{"formula": "MgZnTe₂", "sg": "Pna2₁", "case": "(010) slab, 17.7 Å film", "xc": "PBEsol+D3(BJ)", "computed band-gap energy [eV]": 2.34}
{"formula": "Mn3ReAl2", "sg": "Amm2", "xc": "PBEsol", "remark": "doubtful: it relaxed to a cell whose proportions differ from the given one's by over 8%", "computed band-gap energy [eV]": 0.00}